[LAK on r2SCAN geometries] a-InGaZnO4 at a low density of 5.24 g/cm³, Zn atom (bonded to 4 O at 1.90 to 2.02 Å), defect-free, quenched sample 5 (remark: such values missed their lab check; a learned potential made the glass): C_Q(⁶⁷Zn) = -17.4 MHz